GAM run on LiSrAs (P4/nmm) (remark: doubtful) finished: hole mass (harmonic mean over directions) = 0.285 m_e
TASK run on Rb3KTe2 (P-4m2) (remark: doubtful) finished: hole mass (harmonic mean over directions) = 3.290 m_e
AK13 run on Cs2Ca2SbBi (P4mm) (remark: doubtful) finished: hole mass (harmonic mean over directions) = 5.378 m_e
DFT-LDA run on AgBaSbSe3 (P2_1/m) (remark: doubtful) finished: hole mass (harmonic mean over directions) = 0.837 m_e
GGA-PBEsol run on PdLiKO2 (C2/m) (remark: doubtful) finished: hole mass (harmonic mean over directions) = 2.268 m_e
r²SCAN run on Ga2InBAs2P2 (Cm) finished: hole mass (harmonic mean over directions) = 0.168 m_e, highest zone-centre vibration of the computed cell = 619.8 cm⁻¹, energy of mixing from InGa2BAs4 and InGa2BP4 in the Cm structure = -3.493 meV/atom
GGA-PBEsol run on Mg2CaSe3 (Immm) finished: hole mass (harmonic mean over directions) = 0.381 m_e, shear modulus (Hill average) = 37.65 GPa, Young's modulus (Hill average) = 93.21 GPa, highest zone-centre vibration of the computed cell = 245.0 cm⁻¹, Poisson's ratio (Hill average) = 0.238, longitudinal speed of sound in a polycrystal = 5.166 km/s
GGA-PBEsol run on Al5In2As5Sb2 (R3m) finished: hole mass (harmonic mean over directions) = 0.151 m_e, shear modulus (Hill average) = 31.62 GPa, Young's modulus (Hill average) = 80.83 GPa, elastic constant C11 = 108.4 GPa, elastic constant C12 = 38.99 GPa